Simulation summary

Calculations on interstitial O in amorphous In-Ga-Zn oxide (In:Ga:Zn = 3:1:1) (at a site where it rests at charge 0 as a peroxide ion, with O bonded to Zn at 2.00 Å, In at 2.19 Å, In at 2.21 Å, and O bonded to In at 2.33 Å, In at 2.42 Å, Zn at 2.50 Å, In at 2.55 Å) with HSE06 (relaxed in HSE06) (remark: a learned potential made the glass; not checked against measurements, and a related check on crystals missed; one site in one model) yield an effective U of the defect of -0.30 eV.
With DFT-r2SCAN, we obtain for O interstitial defect in amorphous InGaZnO4, cooling rate = 3 K/ps (site whose relaxed q = 0 state is a peroxy group, bonds in Å: first O to Ga 1.92 and In 2.22, second O to Ga 1.94 and In 2.14) (remark: a learned potential made the glass; not checked against measurements, and a related check on crystals missed; a single hole may be bound too weakly; one site in one model) an effective U of the defect of -0.29 eV.
With DD-PBE0, we obtain for N on O's site in amorphous In-Ga-Zn oxide (In:Ga:Zn = 5:1:6) (at an O site originally bonded to Zn at 1.90 Å, Zn at 1.93 Å, In at 2.09 Å) (remark: a learned potential made the glass; not checked against measurements, and a related check on crystals missed; a single hole may be bound too weakly; one site in one model) an effective U of the defect of 0.29 eV.
With TASK, we obtain for a C vacancy near the interface of SiO2 on 4H-SiC(11-20) (3.8 Å into the 4H-SiC from interface 2, at a site bonded to 4 Si) (remark: one site in one model; a nearby site is lower; a lower state of another sort isn't counted; includes a wider rearrangement of the stack; the same calculation in HSE06 missed its lab check) an effective Hubbard correlation energy U of the defect at charge +1 of -0.74 eV and an effective Hubbard correlation energy U of the defect at charge 0 of 2.32 eV.
Calculations on near-interfacial nitrogen vacancy in the Si3N4/Si(001) system (at a depth of 0.3 Å in amorphous Si3N4 from interface 1, 3-fold coordinated by Si) with HISS (remark: one site in one model; a nearby site is lower; a lower state of another sort isn't counted; the carrier is trapped on other atoms nearby; the defect moves or rebonds away from this site; not converged with the cell's size; the same calculation in HSE06 missed its lab check) yield an effective Hubbard correlation energy U of the defect at charge 0 of 0.61 eV.
Calculations on self-trapped holes (a peroxide at charge +2) in amorphous In-Ga-Zn oxide (In:Ga:Zn = 10:1:1) (on atoms within a few Å of an O site at the top of the valence band, originally bonded to Zn at 1.99 Å, In at 2.00 Å, In at 2.05 Å) with DD-PBE0 (remark: a learned potential made the glass; not checked against measurements, and a related check on crystals missed; a single hole may be bound too weakly; one site in one model; includes a lasting rearrangement of the glass; a lower form of another sort isn't counted) yield an effective U of the defect of -0.75 eV.
With HISS, we obtain for a threefold-coordinated Ga atom with one dangling bond and three As neighbours, near the interface between HfO2 and GaAs(110) (depth 0.9 Å in GaAs, interface 2 = lower (110) GaAs face meeting HfO2) (remark: one site in one model; the same calculation in HSE06 failed its lab check on Si and SiC) an effective Hubbard correlation energy U of the defect at charge 0 of 0.09 eV.
With HISS, we obtain for interstitial O2 in an amorphous In–Ga–Zn oxide with atomic ratio In:Ga:Zn = 2:3:1 (site: beside a void, form at q = 0: triplet O2, metal bonds: none on the first O, Zn at 2.21 Å on the second O) (remark: a learned potential made the glass; not checked against measurements, and a related check on crystals missed; one site in one model) an effective U of the defect of 0.73 eV.
Calculations on an S vacancy near the a-HfO2/monolayer-WS2 interface (distance 1.5 Å from interface 2 into the WS2 monolayer, site bonded to 3 W atoms) with HSE06+D3(BJ) (remark: one site in one model; this method missed its lab check) yield an effective Hubbard correlation energy U of the defect at charge -1 of 0.64 eV.
Calculations on a Si vacancy near the heterointerface of Si0.75Ge0.25 coherently grown on Si(001) (2.0 Å on the Si side of interface 1, site bonded to 4 Si atoms) with TASK (remark: one site in one model; a nearby site is lower; a lower state of another sort isn't counted; the same calculation in HSE06 missed its lab check) yield an effective Hubbard correlation energy U of the defect at charge +1 of 0.05 eV, an effective Hubbard correlation energy U of the defect at charge 0 of 0.64 eV and an effective Hubbard correlation energy U of the defect at charge -1 of 0.05 eV.
With TASK, we obtain for a Si vacancy near the interface of SiO2 on Si(001) under 1.5% biaxial tension (7.6 Å into the Si from interface 1, at a site bonded to 4 Si) (remark: one site in one model; the same calculation in HSE06 missed its lab check) an effective Hubbard correlation energy U of the defect at charge +1 of 0.50 eV and an effective Hubbard correlation energy U of the defect at charge 0 of 0.45 eV.
Calculations on O interstitial near the amorphous Al2O3/amorphous InGa3Zn2O8 interface (depth of 1.6 Å in amorphous InGa3Zn2O8 from interface 2, 1 O neighbor(s) in charge state +2, 2 Ga and 1 Zn neighbor(s) in charge state -2) with DFT-HSE06 (remark: one site in one model; includes a wider rearrangement of the stack; this method missed its lab check) yield an effective Hubbard correlation energy U of the defect at charge 0 of 0.75 eV and an effective Hubbard correlation energy U of the defect at charge -1 of -1.06 eV.
With DFT-HSE06, we obtain for a substitutional nitrogen impurity (N_O) in an amorphous oxide of In and Ga in the atomic ratio 3:1 (at an O site with original bond lengths of 1.93 and 1.93 Å (Ga–O) and 2.13 Å (In–O)) (remark: a learned potential made the glass; not checked against measurements, and a related check on crystals missed; a single hole may be bound too weakly; one site in one model) an effective U of the defect of -0.56 eV.
Calculations on a single O2 molecule in an interstitial position in amorphous 5:1 In-Zn oxide (at a site beside a void where it rests at charge 0 as a triplet O2 molecule, with O bonded to In at 2.65 Å, and O bonded to In at 2.54 Å) with HSE06 (relaxed in HSE06) (remark: a learned potential made the glass; not checked against measurements, and a related check on crystals missed; one site in one model) yield an effective U of the defect of 1.04 eV.
Calculations on a single O2 molecule in an interstitial position in amorphous 1:2 In-Ga oxide (averaged over sites lining the voids) with HSE06 (relaxed in HSE06) (remark: a learned potential made the glass; not checked against measurements, and a related check on crystals missed) yield an effective U of the defect of 0.32 eV.
Calculations on an O vacancy near the interface of amorphous Al2O3 on amorphous InGaZn4O7 (3.7 Å into the amorphous InGaZn4O7 from interface 1, at a site bonded to 1 In + 3 Zn) with DFT-HSE06 (remark: one site in one model; not converged with the cell's size; a lower structure may be missing; this method missed its lab check) yield an effective Hubbard correlation energy U of the defect at charge +1 of -0.87 eV.
Calculations on V_O near the interfaces of a Hf0.5Zr0.5O2/SiO2 bilayer on Si(001) (Si(001)/a-SiO2 interface 1, upper Si face, 2.2 Å inside the SiO2, site with 2 nearest-neighbor Si) with DFT-HSE06 (remark: one site in one model; not converged with the cell's size; this method missed its lab check) yield an effective Hubbard correlation energy U of the defect at charge +1 of 0.08 eV.
Calculations on interstitial H near the interface of SiO2 on Si0.75Ge0.25(110) strained to Si (5.2 Å into the amorphous SiO2 from interface 2, bonded to 1 O at charge +1, bonded to 1 Si at charge -1) with HISS (remark: one site in one model; its depth differs with its charge; the same calculation in HSE06 missed its lab check) yield an effective Hubbard correlation energy U of the defect at charge 0 of -1.14 eV.
With DFT-HSE06, we obtain for a single O2 molecule in an interstitial position in amorphous 2:1 In-Zn oxide (void-adjacent site where it sits as triplet O2 in charge state 0, neither O bonded to a metal) (remark: a learned potential made the glass; not checked against measurements, and a related check on crystals missed; one site in one model) an effective U of the defect of 0.94 eV.
With HSE06 (relaxed in HSE06), we obtain for interstitial O in amorphous In-Ga-Zn oxide (In:Ga:Zn = 3:2:1) (at a site where it rests at charge 0 as a peroxide ion, with O bonded to Ga at 1.94 Å, Ga at 2.00 Å, and O bonded to Zn at 1.97 Å, Zn at 2.35 Å) (remark: a learned potential made the glass; not checked against measurements, and a related check on crystals missed; one site in one model) an effective U of the defect of -0.34 eV.
With DFT-HSE06, we obtain for H interstitial near the amorphous SiO2/amorphous InGaZnO4 interface (host a-InGaZnO4, depth from interface 2: 1.9 Å, bonded neighbors: 1 O at q = +1, 1 Zn at q = -1) (remark: one site in one model; the H stays a proton, with its electrons on the stack's own atoms; this method missed its lab check) an effective Hubbard correlation energy U of the defect at charge 0 of -1.48 eV.
With DFT-r2SCAN, we obtain for a substitutional nitrogen impurity (N_O) in an amorphous oxide of In and Ga in the atomic ratio 2:1 (at an O site with original bond lengths of 1.86 and 1.94 Å (Ga–O) and 2.26 Å (In–O)) (remark: a learned potential made the glass; not checked against measurements, and a related check on crystals missed; a single hole may be bound too weakly; one site in one model) an effective U of the defect of -0.47 eV.
Calculations on an O vacancy near the a-SiO2/monolayer-MoS2 interface (at a depth of 2.7 Å in amorphous SiO2 from interface 1, 2-fold coordinated by Si) with HISS (remark: one site in one model; not converged with the cell's size; the same calculation in HSE06 missed its lab check) yield an effective Hubbard correlation energy U of the defect at charge +1 of -0.63 eV.
Calculations on a substitutional nitrogen impurity (N_O) in an amorphous oxide of Ga and Zn in the atomic ratio 1:5 (arithmetic mean of 4 sites, each with 1 Ga and 3 Zn adjacent to the replaced O atom) with DFT-HSE06 (remark: a learned potential made the glass; not checked against measurements, and a related check on crystals missed; a single hole may be bound too weakly) yield an effective U of the defect of 0.01 eV.
Calculations on V_O near the orthorhombic Hf0.5Zr0.5O2(100)/amorphous SiO2 interface (interface 1, 5.9 Å deep in orthorhombic Hf0.5Zr0.5O2, 1 bonds to Hf and 2 to Zr) with TASK (remark: one site in one model; the same calculation in HSE06 missed its lab check) yield an effective Hubbard correlation energy U of the defect at charge +1 of 0.52 eV, an effective Hubbard correlation energy U of the defect at charge 0 of 0.93 eV and an effective Hubbard correlation energy U of the defect at charge -1 of 0.04 eV.
Calculations on N_O in amorphous In-Ga-Zn-O (In:Ga:Zn = 1:1:2) (first shell of the O site before the defect is introduced: Ga at 1.88 Å, Zn at 2.02, 2.07 and 2.08 Å) with HISS (remark: a learned potential made the glass; not checked against measurements, and a related check on crystals missed; a single hole may be bound too weakly; one site in one model; may include the glass's own relaxation; includes a lasting rearrangement of the glass) yield an effective U of the defect of 0.16 eV.
With HISS, we obtain for N_O in amorphous In-Ga-Zn-O (In:Ga:Zn = 2:2:1) (first shell of the O site before the defect is introduced: Zn at 1.91 Å, In at 2.14, 2.18 and 2.25 Å) (remark: a learned potential made the glass; not checked against measurements, and a related check on crystals missed; a single hole may be bound too weakly; one site in one model) an effective U of the defect of 0.79 eV.
With DD-PBE0, we obtain for a substitutional nitrogen impurity (N_O) in an amorphous oxide of In and Zn in the atomic ratio 1:2 (on a fourfold-coordinated O site with In neighbors at 2.11, 2.13, 2.26 and 2.32 Å in the defect-free host) (remark: a learned potential made the glass; not checked against measurements, and a related check on crystals missed; a single hole may be bound too weakly; one site in one model; includes a lasting rearrangement of the glass) an effective U of the defect of -1.27 eV.
With DD-PBE0, we obtain for interstitial O in amorphous Ga-Zn oxide (Ga:Zn = 1:1) (at a site where it rests at charge 0 as a peroxide ion, with O bonded to Zn at 2.02 Å, Ga at 2.04 Å, Zn at 2.25 Å, and O bonded to Zn at 1.99 Å, Zn at 2.02 Å) (remark: a learned potential made the glass; not checked against measurements, and a related check on crystals missed; a single hole may be bound too weakly; one site in one model) an effective U of the defect of -0.93 eV.
Calculations on near-interface Ge dangling bond (back bonds: 2 Ge, 1 O) in HfO2 on Ge(001) (depth 0.3 Å in the Ge, lower (001) face against HfO2, interface 2) with DFT-HSE06 (remark: one site in one model; this method failed its lab check on Si and SiC) yield an effective Hubbard correlation energy U of the defect at charge 0 of 0.29 eV.
With HISS, we obtain for near-interfacial oxygen vacancy in the GeO2/Ge(001) system (at a depth of 2.5 Å in amorphous GeO2 from interface 2, 2-fold coordinated by Ge) (remark: one site in one model; not converged with the cell's size; the same calculation in HSE06 missed its lab check) an effective Hubbard correlation energy U of the defect at charge +1 of 0.14 eV and an effective Hubbard correlation energy U of the defect at charge 0 of 1.99 eV.
Calculations on interstitial H near the Al2O3/Al0.25Ga0.75N(0001) interface (in a-Al2O3, 3.8 Å from interface 1 with the Ga face (0001) of Al0.25Ga0.75N, relaxed with 1 O bond(s) at charge +1 and 2 Al bond(s) at charge -1) with DFT-r2SCAN (remark: one site in one model; its depth differs with its charge; the same calculation in HSE06 missed its lab check) yield an effective Hubbard correlation energy U of the defect at charge 0 of -2.91 eV.